Task: estimate the rev-vdW-DF2 result for HN(CH3)2 adsorbed on the Ru (0001) facet (remark: this method missed its lab check on binding energies).
Answer: harmonic-oscillator adsorption free energy at 10 Pa, 200 °C -0.12 eV, harmonic-oscillator adsorption free energy at 10 Pa, 300 °C 0.13 eV and harmonic-oscillator adsorption free energy at 10 Pa, 400 °C 0.38 eV

Q: What does optB88-vdW//rev-vdW-DF2 give for the elementary step CHC(CH)N* + * → CHCCH* + N* on Mo(111) (remark: the same calculation in rev-vdW-DF2 missed its lab check)?
A: The barrier height from the adsorbed reactant to the transition state is 0.68 eV.

Task: estimate the LAK on r²SCAN geometries result for an O atom (bonded to 2 In and 1 Ga; 3.95 Å from the defect) at an O vacancy (charge +2; the missing O was bonded to 3 In and 1 Zn; nearest metals In at 2.2 Å, In at 2.4 Å, In at 2.8 Å, In at 3.3 Å and Zn at 3.5 Å) in low-density amorphous InGaZnO4 (5.53 g/cm³) (remark: such values missed their lab check; a learned potential made the glass; includes a lasting rearrangement of the glass).
Answer: ¹⁷O C_Q 4.64 MHz

Q: What does r²SCAN on r²SCAN+rVV10 geometries give for a surface Cu atom (bonded to 9 Cu, and to O of the adsorbate; 0.1 Å above the adsorbate-free surface's top heavy atom) beside intact adsorbed benzaldehyde on pristine Cu(111) (adsorbed at a surface density of 1.14 × 10¹⁴ per cm²)?
A: The Bader charge on Cu in the ground state is 0.20 e and the QTAIM charge of Cu in the presence of the core hole, including the hole's charge is 0.69 e.

Q: What does r²SCAN+rVV10 give for a surface O atom (bonded to 3 Zr, and to Hf of the adsorbate; 0.5 Å below the adsorbate-free surface's top heavy atom; one of 2 alike) beside the adsorbed product of the step Hf(NMe2)4 → Hf(NMe2)3* + NMe2* on bare m-ZrO2(-111) surface (adsorbed at a surface density of 0.75 × 10¹⁴ per cm²) (remark: the product may have lower forms)?
A: The d_min(O–Zr) is 2.22 Å, the longest O–Zr bond length is 2.39 Å and the interatomic distance of the O-Hf bond (substrate to adsorbate) is 2.27 Å.

Q: What does r²SCAN+rVV10 give for HCl-adsorbed a-HfO2 (5.0 HCl/nm², initially bare surface) (surface area of 1.20 nm² per cell) (remark: a rebuilt layer, which a real surface needn't reach; one patch of a glass that a learned potential made)?
A: The valence-band maximum (VBM) of the upper half-slab on the absolute vacuum scale is -7.35 eV and the conduction band minimum of the slab's upper half relative to vacuum is -3.12 eV.

Task: estimate the r2SCAN meta-GGA result for slip by 1/3[-1-123] on (11-22) in Mg (space group P6_3/mmc) (remark: not checked against measurements).
Answer: unstable stacking fault energy γ_usf with in-plane relaxation also allowed 466 mJ/m² and u_max/u_slip on the γ-line, relaxed both normal to the plane and sideways 0.71

Q: What does r2SCAN meta-GGA give for an O atom (bonded to 2 Si at 1.60 to 1.62 Å with an angle of 157°; 3.8 Å into the amorphous SiO2 from the electrode's outer plane) in a stack of amorphous SiO2 sandwiched between Ru(0001) electrodes with 1.1 additional O atoms/nm² (remark: one small model of the interface)?
A: The Bader charge on O in the ground state is -1.68 e and the occupancy gain of the atom carrying the core hole (states within about ±1 eV of E_F) is 0.00.

Q: What does RPBE//r²SCAN+rVV10 give for the reaction HF(g) → HF(surface, split or whole) on GaN(0001) surface precovered with 3/4 ML OH and 1/4 ML H2O atop Ga, with 1.0 HF per nm² then adsorbed (surface area of 1.05 nm² per cell) (remark: not checked against measurements; the polar slab has an unscreened field; the starting surface has a lower form)?
A: The average reaction energy from zero to this coverage is -0.82 eV.

Q: What does optB86b-vdW give for a parallel bilayer of CdI2-type PbCl2 on InSe in AbbA CaB stacking (site order bottom to top, uppercase = anion, coherently strained layers) (remark: not checked against measurements)?
A: The calculated electronic band gap is 1.29 eV.

Q: What does r2SCAN meta-GGA give for a Zn atom (neighbours O at 1.94, 1.97, 1.99 and 2.02 Å; nearest metal Ga at 2.86 Å; 2.21 Å from the defect) at interstitial H (charge +1; as a hydroxyl; nearest metals Zn at 2.2 Å, Zn at 2.4 Å, Zn at 2.4 Å, Ga at 2.6 Å and Zn at 2.8 Å) in In-Ga-Zn oxide (amorphous, 1:3:6 metal atomic ratio) (remark: such values missed their lab check; a learned potential made the glass; includes a lasting rearrangement of the glass)?
A: The ⁶⁷Zn quadrupole coupling C_Q (eQV_zz/h) is 16.0 MHz and the EFG asymmetry parameter η is 0.76.

Q: What does B2GP-PLYP-D3(BJ)//ωB97X-D3(BJ) give for the gas-phase dissociative ionization e⁻ + SiCl2(OH) → SiCl(OH)⁺ + Cl + 2 e⁻ (remark: not checked against measurements)?
A: The thermochemical threshold at 0 K is 12.01 eV.

Q: What does LAK + Boltzmann transport with a constant mean free path give for Li2MgTl (space group Fm-3m) (r2SCAN-relaxed structure) (remark: the same calculation in r2SCAN missed its lab check)?
A: The low-field Hall coefficient R_0 at T = 295 K is 0.820 ×10⁻¹⁰ m³/C.

Task: estimate the r²SCAN+rVV10 result for Nb(NMe2)5 adsorbed on α-cristobalite SiO2(101) with 4.9 single silanols per nm² (non-dissociative adsorption, θ = 0.61 nm⁻²).
Answer: net Bader charge of the adsorbate 0.09 e and ΔE_vac on adsorption -0.44 eV

Q: What does HSE06 hybrid DFT give for the (O_i–O_i) defect complex in HfZrO4 (space group Pc) (polar orthorhombic phase, Hf and Zr in alternate (001) planes, charge -1, spin 1/2, about C1 symmetry, nucleus: O with 1 O at 2.01 Å, 2 Hf at 2.06 to 2.46 Å and 1 Zr at 2.10 Å, part of the defect and with the most spin) (remark: this charge is never the stable one)?
A: The isotropic hyperfine interaction with the oxygen-17 nucleus is -62.6 MHz, the ¹⁷O anisotropic HFCC A_aniso (A∥ = A_iso + 2A_aniso) is -90.7 MHz, the ¹⁷O nuclear quadrupole coupling e²Qq/h is -8.38 MHz, the EFG asymmetry parameter η is 0.23, the Voronoi spin population of the atom is 0.554 electrons and the l = 0 projected spin population in the atom's PAW sphere is 0.011 electrons.

Task: estimate the optB88-vdW//rev-vdW-DF2 result for the reaction Rh(acac)(cod)(g) + 63/4 O2(g) → Rh(s) + 11 CO2(g) + 2 CO(g) + 19/2 H2O(g) (acac: acetylacetonate, cod: 1,5-cyclooctadiene) (remark: this method missed its lab check, putting depositions too far uphill).
Answer: electronic contribution to the reaction energy -62.61 eV, free energy of reaction, ΔG_r, at 200 °C and a partial pressure of 1 bar for each gas -66.46 eV, free energy of reaction, ΔG_r, at 300 °C and a partial pressure of 1 bar for each gas -67.29 eV and free energy of reaction, ΔG_r, at 400 °C and a partial pressure of 1 bar for each gas -68.13 eV